DFT-PBEsol run on Tl2VF4 (I4/mmm), under biaxial strain of -3% in the (110) plane, other dimensions fixed finished: net spin moment = 0.4 Bohr magnetons per atom
DFT-PBEsol run on Co8Pt3Fe (P2/m) finished: net spin moment = 1.5 Bohr magnetons per atom
PBEsol+SOC run on GaRh2U2 (P4/mbm) (remark: doubtful) finished: net spin moment = 0.3 Bohr magnetons per atom
DFT (r2SCAN) run on CrPt2 (Immm), on the lattice of NbPt2 finished: net spin moment = 1.0 Bohr magnetons per atom
HISS run on TaCo2 (Fd-3m), -0.75% biaxial strain in the (001) plane finished: net spin moment = 0.9 Bohr magnetons per atom
mBEEF run on M-NbGdO4 finished: net spin moment = 1.2 Bohr magnetons per atom
DFT-PBEsol run on Fe3LaSr2O9 (P-3m1), (0001)-plane biaxial strain: -0.5% finished: net spin moment = 0.6 Bohr magnetons per atom
DFT-PBEsol run on TiHfFeLiO6 (R3) finished: net spin moment = 0.5 Bohr magnetons per atom
rev-vdW-DF2 run on Hf2VS4Te2 (Cm) finished: net spin moment = 0.1 Bohr magnetons per atom
hybrid DFT (HSE06) run on Fe3Pt2Ni (C2/m), at 9 GPa finished: net spin moment = 1.8 Bohr magnetons per atom
DFT-PBEsol run on CoAu2Nb (P4/mmm) finished: net spin moment = 0.4 Bohr magnetons per atom
rVV10 run on alpha-O, P = 1.5 GPa finished: net spin moment = 1.0 Bohr magnetons per atom
DFT-PBEsol run on FeCuBr2I2 (P1), (010)-plane biaxial strain: +2% finished: net spin moment = 0.0 Bohr magnetons per atom
DFT-PBE run on AuRuMn2Mg2 (P6_222) finished: net spin moment = 0.0 Bohr magnetons per atom
hybrid DFT (HSE06) run on MnMg2N3 (P-1), -1% uniaxial deformation along [001] finished: net spin moment = 0.0 Bohr magnetons per atom
DFT-PBE run on NiScGe (Pnma) finished: net spin moment = 0.0 Bohr magnetons per atom
PBEsol+U run on Cr2NpGe2 (I4/mmm) finished: net spin moment = 0.7 Bohr magnetons per atom
WC run on CmPt2 (Fd-3m), P = 6 GPa finished: net spin moment = 2.3 Bohr magnetons per atom
MS-B86bl run on Al6Ir3Co3Ta4 (Fmm2), Fmm2 site ordering, fraction of unlike pairs = 75% finished: net spin moment = 0.3 Bohr magnetons per atom
DFT (LDA) run on MnScAsO (P4/nmm), collinear uudd ordering finished: net spin moment = 0.0 Bohr magnetons per atom
hybrid DFT (HSE06) run on VHfS4 (I-4), spins alternating (101) planes finished: net spin moment = 0.0 Bohr magnetons per atom
LDA+SOC run on AlNiMn6 (Pm-3) finished: net spin moment = 1.8 Bohr magnetons per atom
hybrid DFT (HSE06) run on CuDy2O4 (I4/mmm) (remark: doubtful) finished: net spin moment = 1.3 Bohr magnetons per atom
DFT-PBEsol run on Ti2Co3Ni2Al3 (P4mm), on the lattice of Ti2Ru3Ni2Al3 finished: net spin moment = 0.2 Bohr magnetons per atom
WC run on Co6FeHf2 (C2/m) finished: net spin moment = 0.9 Bohr magnetons per atom
hybrid DFT (HSE06) run on ScFeC2 (Amm2), +1.6% biaxial strain in the (001) plane, other dimensions held finished: net spin moment = 0.5 Bohr magnetons per atom
DFT-PBEsol run on NiUAs2 (P4/nmm) (remark: not the ground state) finished: net spin moment = 0.3 Bohr magnetons per atom
GAM run on Fe2RuSr3O9 (P-3m1), (11-20)-plane biaxial strain: +1% finished: net spin moment = 0.8 Bohr magnetons per atom
LAK run on Sn2MoO6 (P4_2/mnm) finished: net spin moment = 0.2 Bohr magnetons per atom
r²SCAN-L run on AuNi2Pd9 (P4/mmm) finished: net spin moment = 0.3 Bohr magnetons per atom
DFT (r2SCAN) run on GaFe3C2 (P6_3/mmc) finished: net spin moment = 0.6 Bohr magnetons per atom
MS-PBEl run on TiMn2B4 (Immm) finished: net spin moment = 0.6 Bohr magnetons per atom